DFT results

Compound	System	Theory	Remark	Result
amorphous phase of In-Ga-Zn-O with 3:1:1 cation stoichiometry	O atom (bonded to 1 In and 2 Ga; 2.50 Å from the defect) at an O vacancy with one H 2.7 Å away (charge -1; as H on metal; the missing O was bonded to 2 In and 1 Ga; the metals nearest to the vacant site are In at 1.5 Å, Ga at 1.7 Å, In at 2.9 Å, Zn at 3.2 Å and In at 3.3 Å)	DFT (r2SCAN)	such values missed their lab check; a learned potential made the glass; metals trap two of the electrons, and in HSE06 such forms are almost never as stable as charge +1; includes a lasting rearrangement of the glass	¹⁷O quadrupole coupling C_Q (eQV_zz/h) 4.49 MHz; η$_{Q}$ 0.47
a-InGaO (In:Ga = 1:5)	O atom (bonded to 3 Ga; 2.68 Å from the defect) at an O vacancy with one H 2.9 Å away (charge -1; as H on metal; the missing O was bonded to 4 Ga; the metals nearest to the vacant site are Ga at 1.4 Å, Ga at 1.5 Å, Ga at 2.4 Å, Ga at 3.5 Å and Ga at 3.8 Å)	DFT (r2SCAN)	such values missed their lab check; a learned potential made the glass; metals trap two of the electrons, and in HSE06 such forms are almost never as stable as charge +1	¹⁷O quadrupole coupling C_Q (eQV_zz/h) 5.48 MHz; η$_{Q}$ 0.33
amorphous phase of In-Ga-Zn-O with 1:3:6 cation stoichiometry	O atom (bonded to 1 In, 1 Ga and 2 Zn; 2.95 Å from the defect) at an O vacancy holding two H (charge +2; as one H on metal and a hydroxyl; the missing O was bonded to 1 Ga and 3 Zn; nearest metals Ga at 1.6 Å, Zn at 2.1 Å, Zn at 2.1 Å, Zn at 2.6 Å and In at 3.4 Å)	LAK on r²SCAN geometries	such values missed their lab check; a learned potential made the glass	¹⁷O quadrupole coupling C_Q (eQV_zz/h) 2.90 MHz
amorphous phase of In-Ga-Zn-O with 2:3:1 cation stoichiometry	O atom (bonded to 3 Ga; 3.51 Å from the defect) at interstitial H (charge -1; as a hydroxyl; nearest metals Ga at 2.6 Å, Ga at 2.6 Å, Ga at 2.8 Å, Ga at 3.4 Å and Zn at 3.4 Å)	DFT (r2SCAN)	such values missed their lab check; a learned potential made the glass; it may ionize in a larger cell; metals trap two of the electrons, and in HSE06 such forms are almost never as stable as charge +1	¹⁷O quadrupole coupling C_Q (eQV_zz/h) 3.48 MHz; η$_{Q}$ 0.37